Simulation summary

At the r²SCAN level, the (100) facet of SnPt5Si in P4/mmm (Pt3Si-terminated, with Pt2Sn beneath and, on the other side, Pt2Sn-terminated, with Pt3Si beneath) shows a mean surface excess energy per unit area of 1.85 J/m^2 and a mean direction-averaged surface stress (tensile positive) of 2.2 N/m.